scalar-relativistic ωB97M-V gives an isolated pair of neutral Se and Ta atoms (lowest electronic state found, relative to the separate atoms) (remark: not checked against measurements) an interatomic potential at 0.35 Å of 8521.8 eV, an interatomic potential at 0.4 Å of 5791.9 eV, an interatomic potential at 0.45 Å of 4075.4 eV, an interatomic potential at 0.5 Å of 2931.6 eV, an interatomic potential at 0.6 Å of 1540.0 eV and an interatomic potential at 0.7 Å of 849.9 eV.
rev-vdW-DF2 predicts that cyclo-CCHCHCHCH adsorbed on Ru(0001) (remark: this method missed its lab check) has a formation energy relative to CH₄(g) and H₂(g) of 4.50 eV.
PBE0-D3(BJ) predicts that the gas-phase reaction ReCl → Re + Cl (remark: a ground state's spin is unsure) has a Re-Cl bond distance to the departing ligand in the reactant complex of 2.178 angstrom, a total Wiberg-Mayer bond index to the leaving ligand of 1.15, a relaxed force constant of the cleaved bond, before cleavage of 315 N/m, an atoms-in-molecules (AIM) charge on the leaving ligand in the reactant of -0.47 e and an unrelaxed electronic dissociation energy of 311 kJ/mol.
r2SCAN+rVV10 predicts that the etch step (*Si)SiF3 + F2(g) → *SiF + SiF4(g) (F2 breaking the last Si-Si back bond; once the site has reacted with 2 F2) on mono-F-terminated Si(111), one F per top-layer Si (1.15 nm² cell) (remark: this method missed its lab check on barriers; a higher saddle may lie on the way; a lower path may exist; an adsorbed atom starts beneath the surface; other bonds change too; the etchant has already bound at the start; the saddle may be that of another motion) has a forward barrier measured from an intermediate of 1.46 eV and an energy of the TS referenced to the separated reactants of 0.02 eV.